First-principles data

InSiTe₃, neutral Te vacancy (V_Te) in a sheet, 30-atom cell; PBEsol (remark: doubtful); electron affinity: 4.28 eV
calcium titanium fluoride CaTiF₆ [C2/m], (010) surface, 11.6 Å film; HSE06; electron affinity: 4.23 eV
Li3YAs2 [P-3m1], (10-10) surface, 10.9 Å film; HSE06; electron affinity: 3.48 eV
strontium copper arsenide SrCuAs, (112̄0) surface slab, about 8 Å thick (on the ordered crystal's own axes), with P for the outermost As; HSE06; electron affinity: 2.43 eV
GaAlP2 [R-3m], (11-20) surface, 9.6 Å film; SG4; electron affinity: 4.31 eV
CdHg₄Se₂Te₃(100) slab [I4̄m2], 4.5 Å film; AM05; electron affinity: 3.61 eV
Al2Ge2O7 [P21/c], (010) surface, 4.8 Å film; HSE06; electron affinity: 3.90 eV
GaAlN2, (010) film, about 8 Å thick, with In for the outermost Ga; TASK; electron affinity: 0.97 eV